DFT results

When BAl2As3 [P3m1] is calculated with HSE06, the calculated minimum direct band gap is 1.208 eV. We ran HSE06 on HgCd<sub>4</sub>STe<sub>4</sub> [R3m] (+1.6% biaxial strain in the (0001) plane, other dimensions held) and found that its calculated minimum direct band gap is 0.707 eV, its strain-induced change in total energy is 5.005 meV atom⁻¹ and its ⟨σ<sub>∥</sub>⟩ (tension positive) is 1.456 GPa. When MgCaO<sub>2</sub> [R-3m] (-2.4% biaxial strain in the (0001) plane) is calculated with HSE06, the calculated minimum direct band gap is 6.304 eV. Experiment gives ZnO (hexagonal, P63mc) a band gap of 3.3 eV. When ZnO [P3m1] is calculated with GW (G₀W₀@HSE06), the calculated minimum direct band gap is 2.966 eV. When SrFI [P4/nmm] is calculated with r2SCAN, the calculated minimum direct band gap is 5.094 eV. We ran r2SCAN+rVV10 on In<sub>2</sub>Al<sub>3</sub>As<sub>2</sub>Sb<sub>3</sub> [Imm2] and found that its calculated minimum direct band gap is 0.947 eV. When SnMoS<sub>2</sub>Se<sub>2</sub> [P-6m2] (on the lattice of TiMoS2Se2) is calculated with rSCAN, the calculated minimum direct band gap is 1.168 eV. When lutetium tantalate [P2/c] (+2.4% uniaxial strain along [010]) is calculated with DD-RSH-CAM, the calculated minimum direct band gap is 7.422 eV. When AgCuHgSiTe<sub>4</sub> [I-4] is calculated with HSE06, the calculated minimum direct band gap is 0.708 eV and the hole eff. mass (directional harmonic avg.) is 0.181 m₀. We ran MS1 on low-pressure magnesium boron nitride (+1.5% biaxial strain in the (0001) plane) and found that its calculated minimum direct band gap is 1.671 eV. When trigonal GST-147 (+0.75% uniaxial strain along [11-20]) is calculated with B1WC (remark: doubtful), the calculated minimum direct band gap is 0.761 eV. As measured, SiC (3C, F-43m) has a smallest direct gap of 6.0 eV (298 K). We ran r2SCAN0 on 27R-SiC [R3m] and found that its calculated minimum direct band gap is 5.277 eV.